Computed values

Within OFR2, a neutral missing Hf atom (8-fold site) in Hf$_{2}$CoCu$_{3}$Al$_{2}$ (P3m1, no. 156) (32-atom cell) is found to have a near-Fermi-level density of states (DOS, window half-width ≈ 0.4 eV) of 0.544 states/eV per atom.
Within DFT-LDA, Ta$_{2}$Cr$_{3}$Fe (R-3m, no. 166) is found to have a near-Fermi-level density of states (DOS, window half-width ≈ 0.4 eV) of 1.309 states/eV per atom, a spin polarization near the Fermi level of 4.46 % and a largest local magnetic moment (spin contribution) of 0.667 Bohr magnetons.
Within vdW-DF-cx, Ta$_{2}$Nb(100) (I4/mmm, no. 139) (11.5 Å film) is found to have a near-Fermi-level density of states (DOS, window half-width ≈ 0.2 eV) of 1.168 states/eV per atom.
A neutral Pd-on-Zr antisite in Zr2PdSi2 (P4/mbm) (40-atom cell) was studied in DFT (r2SCAN), where its average nearest-neighbor outward relaxation at the defect site equals -0.023 angstrom and its maximum change in position of a host atom equals 0.108 angstrom.
Within hybrid DFT (HSE06), Al$_{6}$BP$_{7}$ (R3m, no. 160) is found to have a theoretical width of the largest electronic gap close to E$_{F}$ of 1.856 eV and a theoretical energy gap between occupied and unoccupied states of 1.856 eV.
Na$_{2}$CdTiO$_{4}$ (I-4, no. 82) was studied in DFT (PBEsol), where its theoretical direct band gap equals 3.274 eV.
V$_{2}$OF$_{4}$ (C2/c, no. 15) was studied in PBEsol+DMFT, where its maximum long-time d-shell magnetic moment in the paramagnetic phase equals 1.949 Bohr magnetons and its maximum equal-time d-shell moment equals 2.127 Bohr magnetons.
RbKAuBr$_{4}$ (Pmmm, no. 47) was studied in DFT (r2SCAN), where its polycrystalline transverse sound velocity equals 1.278 km s⁻¹ and its θ$_{D}$^el equals 128.1 K.